PBEsol gives Cd3Nd (Fm-3m) (remark: not the ground state) a ΔH<sub>f</sub> of -0.30 eV/atom.
r²SCAN+SOC gives RhPt<sub>5</sub> (C2/m) a ΔH<sub>f</sub> of 0.00 eV/atom.
PBEsol predicts that Cs<sub>3</sub>In<sub>2</sub>I<sub>5</sub> (C2/m) has a ΔH<sub>f</sub> of -1.22 eV/atom.
r²SCAN predicts that Nb2AlC MAX phase (P63/mmc) has a ΔH<sub>f</sub> of -0.63 eV/atom.
r²SCAN+D3(BJ)-ATM gives Sr3Ti2HfO9 (P-3m1) a ΔH<sub>f</sub> of -3.55 eV/atom.
WC predicts that CaMgLaAg (P4mm) (remark: doubtful: it includes the strain energy of another functional's geometry) has a ΔH<sub>f</sub> of -0.18 eV/atom.
SCAN predicts that VNi<sub>2</sub>Zn (P4/mmm) (remark: doubtful: it includes the strain energy of another functional's geometry) has a ΔH<sub>f</sub> of -0.23 eV/atom.
r²SCAN+rVV10 gives SrCuAs (P6<sub>3</sub>/mmc) a ΔH<sub>f</sub> of -0.95 eV/atom.